Computed values

Q: What does r2SCAN+U and HSE06 give for MgMnTi2O6 (R3, no. 146)?
A: The C11 is 333 GPa, the C12 is 152 GPa, the C13 is 96.9 GPa, the C33 is 261 GPa, the C44 is 71.2 GPa and the C14 is 14.4 GPa.

Task: estimate the r²SCAN result for K5Pr4Si4O16F (I-4).
Answer: C16 -12.0 GPa

Q: What does r2SCAN+U and HSE06 give for Fe5Si3O12 (Cc, no. 9)?
A: The C44 is 77.2 GPa, the C55 is 61.8 GPa, the C66 is 61.4 GPa, the C15 is 1.2 GPa, the C25 is 1.1 GPa and the C35 is 2.1 GPa.

Q: What does r²SCAN give for Al5P3S3 (Pmm2, no. 25)?
A: The C44 is 34.9 GPa, the C55 is 48.9 GPa and the C66 is 16.6 GPa.

Q: What does r2SCAN+rVV10 and r2SCAN give for WOCl4 (tungsten oxytetrachloride) (I4, no. 79)?
A: The C16 is 1.6 GPa.

Task: estimate the r²SCAN result for Cu2ZnGeTeS3 (Cm, no. 8).
Answer: C46 -0.9 GPa

Q: What does r²SCAN give for MgAl2SnO6 (R3)?
A: The C15 is -1.3 GPa.

Q: What does r2SCAN+rVV10 and r2SCAN give for NbOCl3 (niobium oxytrichloride) (P-421m, no. 113)?
A: The C11 is 19.5 GPa, the C12 is 11.4 GPa, the C13 is 8.2 GPa, the C33 is 87.3 GPa, the C44 is 12.6 GPa and the C66 is 11.6 GPa.